NbWAl₁₀ (space group P312, no. 149), (0001) biaxial strain, ε∥ = +1.5%, ε⊥ = 0 | DFT (PBEsol) | strain energy 6.102 meV/atom | mean in-plane stress σ∥ (positive = tensile) 3.971 GPa